Calculated properties

With perturbation theory (r²SCAN), we obtain for BeMgSe2 (No. 122) a clamped-ion permittivity ε∞ used for AMSET transport calculations of 4.9.
With HSE06, we obtain for SnSrO2 (No. 59) a calculated min. direct gap of 1.89 eV.
Calculations on the (110) surface of LuZrGe4 (Amm2) with r2SCAN yield a surface energy σ of 1.3 J m-2.
Calculations on the (100) surface of C2SF13As (No. 14) with r²SCAN+rVV10 yield an ionization potential of 9.5 eV.
Calculations on Y3AsSe2 (No. 71) with phonons alone in r²SCAN, at 300 K yield a r2SCAN electron mean free path at 300 K, including any spin-orbit correction of 7.3 nm and a phonon-limited electrical resistivity at 300 K of 21.63 micro-ohm cm.
Calculations on CuYBaSe3 (No. 63) with HSE06 yield a HSE06 lattice thermal conductivity in the a direction at 300 K from the phonon BTE of 2.67 W/m·K, a b-axis lattice thermal conductivity at 300 K (HSE06, phonon BTE) of 1.17 W/m·K, a κL along c at 300 K (HSE06, phonon BTE) of 1.39 W/m·K, a mean free path above which phonons carry half of the heat at 300 K (Boltzmann transport, HSE06) of 13.7 nm, an isotropic average of κl at 300 K in the absence of isotopic disorder (HSE06 Boltzmann transport calculation) of 1.76 W/m·K and a 4ph share of the total scattering rate of heat-carrying phonons at 300 K (HSE06 phonon BTE) of 11.5 %.
Calculations on anti-PbCl2-type Rb2S with perturbation theory for the Raman spectrum (r²SCAN, on rev-vdW-DF2's modes) yield an integrated intensity of the strongest Raman mode normalized to the total spectral area of 17 %.
Calculations on LiCu5I6 (C2) with r²SCAN with independent particles and HSE06's gap, at long wavelengths yield an independent-particle birefringence Δn in the long-wavelength limit of 0.002 and a n(0) (IPA) of 2.20.
Calculations on the (2-1-12) surface of AlMoSi (No. 153) with r2SCAN yield an E_vac − EF of 4.6 eV.
Calculations on CoAgF6 (No. 2) with r2SCAN yield a density of 4.44 g cm⁻³, an energy relative to the most stable decomposition products of 0 meV/atom and a cohesive energy of 3.25 eV atom⁻¹.
With PET-MAD corrected by r²SCAN, by classical dynamics at 300 K, we obtain for MgSi23 (No. 223) (temperature: 1200) a linear thermal expansivity at 300 K by molecular dynamics using an interatomic potential corrected by density functional theory of 5.5 ×10⁻⁶ K⁻¹.
With G₀W₀@r²SCAN, we obtain for tetragonal BaTiO3 (P4mm) a calculated minimum direct G0W0 band gap without excitonic effects of 3.92 eV.